Calculations on Zr substituting for one Rh atom in the first layer of the Rh(110) surface with rev-vdW-DF2 yield a vertical position of Zr above the clean surface's outermost atoms of 0.18 Å, a distance of Zr from the ideal lattice position of 0.18 Å, a nearest-neighbor Zr–Rh distance of 2.68 Å, a Zr Bader charge of 1.46 e and a largest shift in a host atom's position of 0.04 Å.